DFT results

PBE+U gives orthorhombic NaLiCo2O3 in P212121 a magnetization M of 0.00 μB/atom.